DFT results

Q: What does r²SCAN give for hexagonal Ba3Sr3As4P2 in P-62m?
A: The cell parameter a is 8.412 Å, the unit-cell parameter c is 6.419 Å, the theoretical density is 4.375 g/cm3 and the ⟨dNN⟩ is 2.821 Å.

Task: estimate the BLYP result for rhombohedral Mg2NF in R-3m.
Answer: heat of formation -2.02 eV per atom